rutile manganese(IV) oxide, biaxial ε_∥ = -1.2%, (001) plane
functional: PBEsol
lattice strain Δd/d_0 of the (001) planes: 0.890 %

Pt3Ni3GeSi2 in I-4m2, biaxial ε_∥ = -0.75%, (001) plane
functional: PBEsol
lattice strain Δd/d_0 of the (001) planes: 0.888 %

Ca2ScVO6 in I4/m, biaxial ε_∥ = -2%, (001) plane
functional: PBE
lattice strain Δd/d_0 of the (001) planes: 1.386 %

SnPbSi2Ge4 in I-4, -2% biaxial strain in the (001) plane
functional: r2SCAN
lattice strain Δd/d_0 of the (001) planes: 1.584 %

stannite Cu2HgGeS4 in I-42m, biaxial ε_∥ = -2%, (001) plane
functional: r2SCAN
lattice strain Δd/d_0 of the (001) planes: 2.653 %

HfVO4 in P-421m, +1% biaxial strain in the (001) plane
functional: PBEsol
lattice strain Δd/d_0 of the (001) planes: -0.646 %

BCT-zinc monoxide, biaxial ε_∥ = +1%, (001) plane
functional: PBEsol
lattice strain Δd/d_0 of the (001) planes: -1.034 %

ordered Ga0.5Al0.5Sb in P-4m2, biaxial ε_∥ = -2%, (001) plane
functional: PBE
lattice strain Δd/d_0 of the (001) planes: 1.769 %

mercury dibromide in P42/nmc, biaxial ε_∥ = -2%, (001) plane
functional: r2SCAN+D3(BJ)
lattice strain Δd/d_0 of the (001) planes: 3.388 %

ordered Hf0.5Ti0.5O2 in I-4m2, biaxial ε_∥ = +2.4%, (001) plane
functional: PBEsol
lattice strain Δd/d_0 of the (001) planes: -2.952 %

Cs3BrI2 in I4/mmm, -2.25% biaxial strain in the (001) plane
functional: PBEsol
lattice strain Δd/d_0 of the (001) planes: 0.480 %

MoAg in P4/mmm, +2.4% biaxial strain in the (001) plane
functional: PBEsol
lattice strain Δd/d_0 of the (001) planes: -2.607 %